Computed values

When Ca4MgIn3 (space group R-3m) is calculated with r2SCAN, the electrons per atom (filled shells, In 5s) is 1.6, the band centre from the Fermi level (filled shells, In 5s) is -5.22 eV, the electrons per atom (filled shells, In 5p) is 3.1 and the band centre from the Fermi level (filled shells, In 5p) is -1.41 eV.
When RbIn4Br5 (space group I4/m) is calculated with r²SCAN+rVV10, the electrons per atom (filled shells, Rb 4p) is 6.0, the band centre from the valence band top (filled shells, Rb 4p) is -10.84 eV, the electrons per atom (filled shells, In 5s) is 1.9, the band centre from the valence band top (filled shells, In 5s) is -2.99 eV, the electrons per atom (filled shells, In 5p) is 0.8 and the electrons per atom (filled shells, Br 4p) is 5.4.
When CaPbLa2O6 (space group R3) is calculated with r2SCAN, the electrons per atom (filled shells, La 4f) is 0.2, the band centre from the valence band top (filled shells, La 4f) is -1.05 eV, the electrons per atom (filled shells, O 2p) is 4.9 and the band centre from the valence band top (filled shells, O 2p) is -1.28 eV.
When NaAg2ZnF6 (space group P21/c) is calculated with r2SCAN, the electrons per atom (filled shells, Ag 4d) is 9.6, the band centre from the Fermi level (filled shells, Ag 4d) is -1.79 eV, the electrons per atom (filled shells, Zn 3d) is 10, the band centre from the Fermi level (filled shells, Zn 3d) is -4.00 eV, the electrons per atom (filled shells, F 2p) is 5.7 and the band centre from the Fermi level (filled shells, F 2p) is -3.67 eV.
When RbPaAs2O6 (space group R-3) is calculated with r2SCAN, the electrons per atom (filled shells, Rb 4p) is 6.0, the band centre from the valence band top (filled shells, Rb 4p) is -9.93 eV, the electrons per atom (filled shells, Pa 6d) is 1.6, the band centre from the valence band top (filled shells, Pa 6d) is -3.55 eV, the electrons per atom (filled shells, Pa 5f) is 1.5 and the band centre from the valence band top (filled shells, Pa 5f) is -2.33 eV.
When FeP2O6 (space group C2/c) is calculated with r²SCAN+U, the electrons per atom (filled shells, Fe 3d) is 6.1, the band centre from the valence band top (filled shells, Fe 3d) is -3.36 eV, the electrons per atom (filled shells, P 3p) is 0.9, the band centre from the valence band top (filled shells, P 3p) is -7.27 eV, the electrons per atom (filled shells, O 2p) is 4.8 and the band centre from the valence band top (filled shells, O 2p) is -5.18 eV.
When Hf2Fe9Al8 (space group R-3m) is calculated with r2SCAN, the electrons per atom (filled shells, Hf 5d) is 3.2, the band centre from the Fermi level (filled shells, Hf 5d) is -2.49 eV, the electrons per atom (filled shells, Fe 3d) is 6.8, the band centre from the Fermi level (filled shells, Fe 3d) is -2.49 eV, the electrons per atom (filled shells, Al 3p) is 2.4 and the band centre from the Fermi level (filled shells, Al 3p) is -3.58 eV.
We ran r2SCAN on Fe6GaGe (space group P4/mmm) and found that its electrons per atom (filled shells, Ge 4s) is 1.5, its band centre from the Fermi level (filled shells, Ge 4s) is -10.14 eV, its electrons per atom (filled shells, Ge 4p) is 3.4 and its band centre from the Fermi level (filled shells, Ge 4p) is -4.64 eV.